First-principles data

* SmFe2Si2 (I4/mmm): r2SCAN (remark: 4f moments left out) maximum local moment m_max 2.64 μ_B, magnetization 0.73 T, magnitude of the spin polarisation P at the Fermi energy 16 %, magnetic energy difference ΔE = E_other − EFM (lowest-energy other order) 33 meV per magnetic atom
* RbHf8N9 (P-3m1): r2SCAN modulus of rigidity 128 GPa, elastic modulus 319 GPa
* (111) antiperovskite La3AlC surface: r²SCAN+rVV10 surface formation energy 1.0 J/m2
* half-Heusler HfPdSn: HSE06 computed minimum vertical gap between the valence and conduction bands 1.76 eV, computed Eg (with SOC) 0.58 eV
* (123) K2HgCd2Te4 surface (Ibam): r2SCAN surface formation energy 0.2 J/m2
* Zn2Pt3O8 (P4332): r2SCAN bulk modulus B0 143 GPa
* orthorhombic BaCO3 (Pnma): HSE06 computed electronic band gap 6.3 eV
* (041) HoPdGa2 surface (Cmcm): r2SCAN surface formation energy 1.4 J/m2